{"formula": "GaSi3Sn4Bi4", "sg": "Cm", "xc": "MS-B86bl", "remark": "doubtful: it includes the strain energy of another functional's geometry", "mixing energy relative to GaSnBi and SiSnBi in the I4mm structure [meV atom⁻¹]": 3.576}